According to optB88-vdW//r2SCAN+rVV10, the reaction W(CO)6 → W(CO)5* + CO on amorphous SiO<sub>2</sub> surface bearing 4.1 OH groups per nm² (A = 1.45 nm² per cell) (remark: r2SCAN+rVV10 missed its lab check on barriers; one patch of a glass that a learned potential made; the slab has a lower form) has an E<sub>a</sub> from the adsorbed state of 1.29 eV and an energy of the transition state with respect to the separated reactants of 0.33 eV.

At the r2SCAN+rVV10 level, the reaction HfCl3* → HfCl2* + Cl* (further dissociation; following HfCl4 → HfCl3* + Cl*; the grafted Hf is bonded to two Si of the surface) on bare Si(100) with asymmetric dimers in a p(2×2) arrangement (A = 1.18 nm² per surface cell) (remark: not checked against measurements; no saddle was found) shows an activation barrier from the start of the path of 0.00 eV.